DFT (PBEsol) predicts that MnVFeSi (space group Pmm2) (SL with (m, n) = (2, 2)) (remark: doubtful) has a mean bond length at the Fe site for 8-fold coordination of 2.452 Å. r2SCAN meta-GGA gives LaTaFeSn2 (space group Cmme) (1 + 1 superlattice) a mean bond length at the Fe site for 8-fold coordination of 2.863 Å.